Simulation summary

Crystal & Symmetry & Functional & Density of electronic states g(E) within roughly 0.4 eV on either side of the Fermi level [states/eV per atom] \\
\hline
tetragonal AuPd$_{2}$La$_{5}$ & I4/mcm, No. 140 & r2SCAN & 1.072 \\
monoclinic Al$_{4}$Cu$_{2}$NiRh & C2, No. 5 & r2SCAN+rVV10 & 0.302 \\